We ran ωB97M-V//ωB97X-D3(BJ) on gaseous AuF (name: gold monofluoride) and found that its positive-ion energy change on relaxing from the neutral's geometry is -0.05 eV and its ΔE_relax (anion, neutral geometry → anion geometry) is -0.12 eV.
We ran ωB97M-V//ωB97X-D3(BJ) on gaseous Sc(NH2)3 (name: triamidoscandium) and found that its positive-ion energy change on relaxing from the neutral's geometry is -0.67 eV.